Computed values

When neutral interstitial H (H_{i}) in rubidium manganese fluoride (Rb2MnF5) (P4/mmm) (32-atom cell, from the pure elements) is calculated with hybrid DFT (HSE06) (remark: doubtful: it includes the strain energy of another functional's geometry), the defect formation energy is 0.50 eV. We ran DFT (PBEsol) on neutral Ge on the Ni site (GeNi) (next to 2 Ni, 2 Pd and 6 Si) in PdNi7Ge2Si6 (Pm) (32-atom cell, from the pure elements) and found that its defect formation energy is 3.01 eV. We ran DFT (PBEsol) on the neutral O vacancy (VO) in SrHOI (C2/m) (32-atom cell, from the pure elements) and found that its defect formation energy is 4.28 eV. When the neutral Cu self-interstitial (Cu_{i}) in strontium platinum copper arsenide (SrPtCuAs2) (P4/nmm) (30-atom cell, from the pure elements) is calculated with r2SCAN+SOC (remark: doubtful: it includes the strain energy of another functional's geometry), the defect formation energy is 1.80 eV. We ran r2SCAN+rVV10 on neutral interstitial O (O_{i}) in LaCoGeN (P4/nmm) (32-atom cell, from the pure elements) and found that its defect formation energy is -2.24 eV. When a neutral Sc vacancy (next to 2 C, 2 N and 2 O) in Sc4CNO2 (I4/mmm) (40-atom cell, from the pure elements) is calculated with DFT (r2SCAN), the defect formation energy is 5.23 eV. We ran DFT (PBEsol) on the neutral Co vacancy (VCo) in terbium cobalt boride (TbCo3B2) (P6/mmm) (36-atom cell, from the pure elements) and found that its defect formation energy is 2.76 eV. When a neutral Pd-on-Mg antisite (next to 2 Ca, 9 Mg and 1 Pd) in CaMg11Pd (P-1) (26-atom cell, from the pure elements) is calculated with optB88-vdW (remark: doubtful: it includes the strain energy of another functional's geometry), the defect formation energy is -1.41 eV. We ran DFT (PBEsol) on the neutral Pt vacancy (VPt) in intermetallic MgPt2Ga (P63/mmc) (32-atom cell, from the pure elements) and found that its defect formation energy is 1.30 eV. We ran hybrid DFT (HSE06) on the neutral Au vacancy (VAu) in intermetallic LaAuGa5 (P4/mmm) (28-atom cell, from the pure elements) (remark: doubtful: it includes the strain energy of another functional's geometry) and found that its defect formation energy is 1.37 eV. We ran rev-vdW-DF2 on neutral interstitial Xe (Xe_{i}) in nickel gold antimonide (NiAu2Sb6) (P-31m) (27-atom cell, from the pure elements) (remark: doubtful: it includes the strain energy of another functional's geometry) and found that its defect formation energy is 3.06 eV. We ran hybrid DFT (HSE06) on neutral Ca on the Pt site (CaPt) (4-fold site) in intermetallic Ca2Pt3CuAl4 (P-4m2) (30-atom cell, from the pure elements) (remark: doubtful: it includes the strain energy of another functional's geometry) and found that its defect formation energy is 4.08 eV. We ran DFT (r2SCAN) on neutral Ti on the Cu site (TiCu) in intermetallic Ti2CuAl3 (R-3m) (48-atom cell, from the pure elements) and found that its defect formation energy is 1.19 eV. We ran AM05 on neutral interstitial H (H_{i}) in intermetallic Mg4RhCu3 (P4/mmm) (32-atom cell, from the pure elements) (remark: doubtful: it includes the strain energy of another functional's geometry) and found that its defect formation energy is -0.12 eV. When neutral Ta on the W site (TaW) in tantalum tungsten titanium carbide (Ta2WTiC4) (Cmmm) (32-atom cell, from the pure elements) is calculated with hybrid DFT (HSE06) (remark: doubtful: it includes the strain energy of another functional's geometry), the defect formation energy is -1.91 eV. When the neutral Al vacancy (VAl) in intermetallic Ti7Al (Fm-3m) (32-atom cell, Al-rich) is calculated with hybrid DFT (HSE06) (remark: doubtful: it includes the strain energy of another functional's geometry), the defect formation energy is 3.89 eV. We ran DFT (PBEsol) on the neutral Pt vacancy (VPt) in intermetallic RhCo2Pt (P4/mmm) (32-atom cell, from the pure elements) and found that its defect formation energy is 2.56 eV. We ran AM05 on the neutral La vacancy (VLa) in lanthanum zirconium oxide (La2ZrO5) (Cmcm) (32-atom cell, from the pure elements) (remark: doubtful: it includes the strain energy of another functional's geometry) and found that its defect formation energy is 11.77 eV. When neutral Al on the In site (AlIn) (site 2 of 2) in In2Al3BAs6 (Cm) (36-atom cell, from the pure elements) is calculated with hybrid DFT (HSE06) (remark: doubtful: it includes the strain energy of another functional's geometry), the defect formation energy is -0.69 eV. We ran DFT (PBEsol) on the neutral Co vacancy (VCo) in intermetallic La9Co2Sn3 (P-3m1) (28-atom cell, from the pure elements) and found that its defect formation energy is 0.23 eV. We ran hybrid DFT (HSE06) on a neutral In vacancy (site 4 of 5) in In5GaP3As3 (Pm) (24-atom cell, from the pure elements) (remark: doubtful: it includes the strain energy of another functional's geometry) and found that its defect formation energy is 4.94 eV. We ran DFT (PBEsol) on a neutral O vacancy (site 2 of 3) in Co3Se4O10Cl2 (C2/m) (38-atom cell, from the pure elements) and found that its defect formation energy is 2.43 eV. We ran hybrid DFT (HSE06) on a neutral C interstitial in MgLaSn (P4/nmm) (24-atom cell, from the pure elements) (remark: doubtful: it includes the strain energy of another functional's geometry) and found that its defect formation energy is 1.54 eV. When a neutral N interstitial in Sc3InAl2N6 (Pmmm) (48-atom cell, from the pure elements) is calculated with PET-OMat-S (machine-learned potential), the defect formation energy is 2.27 eV. When neutral interstitial Ar (Ar_{i}) in rubidium zirconium bromide (Rb2ZrBr6) (I4/m) (36-atom cell, from the pure elements) is calculated with DFT (r2SCAN), the defect formation energy is 0.91 eV. When neutral interstitial C (C_{i}) in intermetallic Ta8Mo (I4/mmm) (27-atom cell, from the pure elements) is calculated with hybrid DFT (HSE06) (remark: doubtful: it includes the strain energy of another functional's geometry), the defect formation energy is -1.35 eV. When the neutral O vacancy (VO) (next to 2 Al, 1 Cu and 1 In) in copper indium aluminum oxide (Cu2InAlO4) (Pmma) (32-atom cell, from the pure elements) is calculated with r2SCAN+D4, the defect formation energy is 4.24 eV. We ran DFT (PBEsol) on the neutral Ni vacancy (VNi) in nickel antimonide (Ni3Sb) (Pm-3n) (32-atom cell, Sb-rich) and found that its defect formation energy is 0.17 eV. We ran SevenNet-l3i5 (machine-learned potential) on the neutral Ti vacancy (Vac_{Ti}) (site 2 of 3) in zirconium titanium vanadium nitride (ZrTi6VN4) (Amm2) (24-atom cell, from the pure elements) and found that its defect formation energy is 3.19 eV. When neutral Zn on the In site (ZnIn) in intermetallic ZrRhZnIn (F-43m) (32-atom cell, from the pure elements) is calculated with SevenNet-0 (machine-learned potential), the defect formation energy is -0.02 eV. We ran WC on neutral Zr on the Rh site (ZrRh) (site 3 of 3) in lanthanum zirconium rhodium antimonide (La2ZrRh4Sb3) (P-4m2) (30-atom cell, from the pure elements) (remark: doubtful: it includes the strain energy of another functional's geometry) and found that its defect formation energy is 2.92 eV. When the neutral Ni vacancy (VNi) (next to 2 Fe, 2 Mn, 4 Ni and 4 Pd) in intermetallic Mn2FePd3Ni6 (Amm2) (24-atom cell, from the pure elements) is calculated with DFT (r2SCAN), the defect formation energy is 1.71 eV.